DFT results

Compound & Space group & Functional & Remark & Result \\
\hline
Eu3BeO5 & Pnma & HSE & - & calculated E_gap 0.53 eV \\
Mg7Ga & I4/mmm & r²SCAN & - & absorption cross section per particle volume (C_abs/V) for a small sphere immersed in water, 400 to 700 nm 5.7 μm²/μm³; absorption cross section per particle volume (C_abs/V) for a small sphere immersed in water, 700 to 1350 nm 1.2 μm²/μm³ \\
C4H16B2N2 & P-1 & r2SCAN+rVV10 & - & bulk modulus divided by modulus of rigidity 1.46; v_l 4.24 km s⁻¹; shear-wave speed c_s 2.54 km s⁻¹; v_m 2.81 km s⁻¹; Debye temperature T_D 426 K; minimum lattice contribution to the thermal conductivity 1.3 W m-1 K-1 \\
C12H16Cu3N16O2 & C2/m & r2SCAN+rVV10 & - & cell volume per atom 9.4 Å^3/atom \\
TlInMo2O8 & Pnma & r2SCAN shifted to the HSE06 gap & - & refractive index n (λ → ∞) 2.00; electronic contribution to the dielectric constant 4.01; n(589 nm) 2.06; optical anisotropy Δn in the long-wavelength limit 0.028; double refraction for 589 nm light 0.030; ν_d 27 \\
Mg3(SO4)2(OH)2 & P4_32_12 & r2SCAN shifted to the HSE06 gap & - & refractive index n (λ → ∞) 1.56; electronic contribution to the dielectric constant 2.44; n(589 nm) 1.57; optical anisotropy Δn in the long-wavelength limit 0.015; double refraction for 589 nm light 0.015; ν_d 90 \\
Tl4AgNp3S8 & R-3m & HSE & - & calculated E_gap 0.86 eV \\
YW2MoO8 & P2/c & r2SCAN+U & - & electron effective mass m_n* (density of states) 5.6 m0; 300 K effective density of conduction-band states N_C 3.3e+20 cm⁻³; energy distance to the next-lowest conduction band with the same spin orientation 0.00 eV; effective mass (holes) 12 m0; effective hole mass for density of states calculations 12 m0; N_V (300 K) 1.1e+21 cm⁻³ \\
BaLaAu & I4mm & r²SCAN & - & mean atoms-in-molecules (AIM) charge on Ba 0.93 e; mean atoms-in-molecules (AIM) charge on La 0.84 e; mean atoms-in-molecules (AIM) charge on Au -1.77 e \\
P2N6H10S & P2_1/c & r2SCAN+SOC & - & spin-orbit-induced spin splitting in the valence band 0.00 meV; k-linear spin-splitting coefficient of the valence band 0.00 eV Å; conduction band spin-splitting energy 0.00 meV; conduction-band spin-splitting constant α 0.00 eV Å \\
PtAl4Ge & P4/mmm & r²SCAN & - & shear modulus μ 48.6 GPa; elastic modulus 126 GPa; ν 0.30; volumetric mass density 5.84 g cm⁻³; bulk modulus B 105 GPa; elastic anisotropy index Aᵁ 1.1 \\
BiXeF7 & P2_1/c & r2SCAN+rVV10 & - & mean Bader atomic volume of bismuth 11.8 Å^3; mean Bader atomic volume of xenon 29.7 Å^3; mean Bader atomic volume of fluorine 15.6 Å^3 \\
Li6Ir2Ga & R-3m & r²SCAN & - & partial DOS of Ir 5d states at E_F per eV and Ir atom 0.51; partial DOS of Ga 4s states at E_F per eV and Ga atom 0.044; partial DOS of Ga 4p states at E_F per eV and Ga atom 0.70 \\
MnZr2S4 & C2/m & r²SCAN & - & cell volume per atom 19.7 Å^3/atom \\
IrCuGa4 & I41/amd & r²SCAN & - & λ_dip (reflectance) 440 nm; dip reflectivity R_dip 49 % \\
Zr4RhGe & I422 & r²SCAN & - & principal EFG component V_zz at the Zr site 6.08 ×10²¹ V/m²; electric field gradient asymmetry η at the zirconium nucleus 0.64; Zr quadrupolar coupling magnitude 25.9 MHz; max. NQR freq. (Zr) 7.27 MHz; principal EFG component V_zz at the Rh site -5.94 ×10²¹ V/m²; electric field gradient asymmetry η at the rhodium nucleus 0.00 \\
Rb2NaUCl6 & P2_1/c & r2SCAN+U & - & energy above the hull (EAH) 20 meV per atom; volumetric mass density 3.41 g cm⁻³ \\
Zr2Te3 & C2/m & r2SCAN+rVV10 & - & single-crystal elastic constant C44 39.8 GPa; single-crystal elastic constant C55 47.4 GPa; single-crystal elastic constant C66 37.5 GPa; single-crystal elastic constant C15 -20.0 GPa; single-crystal elastic constant C25 17.0 GPa; single-crystal elastic constant C35 -4.3 GPa \\
RhTe2 & Pa-3 & r²SCAN & - & principal EFG component V_zz at the Rh site -2.69 ×10²¹ V/m²; electric field gradient asymmetry η at the rhodium nucleus 0.00; principal EFG component V_zz at the Te site 17.1 ×10²¹ V/m²; electric field gradient asymmetry η at the tellurium nucleus 0.00 \\
YCo2Zn4 & I4/mmm & r²SCAN & metallic, and in good metals electrons carry most of the heat & bulk modulus divided by modulus of rigidity 1.87; v_l 5.04 km s⁻¹; shear-wave speed c_s 2.82 km s⁻¹; v_m 3.14 km s⁻¹; Debye temperature T_D 382 K; minimum lattice contribution to the thermal conductivity 0.99 W m-1 K-1 \\
RbTlO2 & R-3m & HSE & - & calculated E_gap 2.04 eV \\
Zn3GeTe2F6 & C2 & r²SCAN & - & mean atoms-in-molecules (AIM) charge on Zn 0.91 e; mean atoms-in-molecules (AIM) charge on Ge 2.80 e; mean atoms-in-molecules (AIM) charge on Te -0.48 e; mean atoms-in-molecules (AIM) charge on F -0.76 e \\
BeN6O14 & Fdd2 & r2SCAN+rVV10 & - & electron effective mass along the a axis 17 m0; m_e* along c 40 m0 \\
YBiO2I2 & P4mm & r2SCAN+rVV10 & - & cell volume per atom 24.0 Å^3/atom \\